1. α-cristobalite SiO2(101) with 4.9 single silanols per nm², reaction O-InMe(dmp)* + NH3 → O-In(NH2)(dmp)* + CH4 (co-reactant's ligand exchange; following O-H* + InMe2(dmp) → O-InMe(dmp)* + CH4; the grafted In is bonded to one O of the surface; dmp = 3-dimethylaminopropyl), 1.63 nm² cell: r2SCAN+rVV10 (remark: not checked against measurements) initial-state adsorption energy ΔE_ads (negative if energetically favourable) -0.73 eV, reaction energy at the best site found, after byproduct desorption and relative to the separated reactants -0.66 eV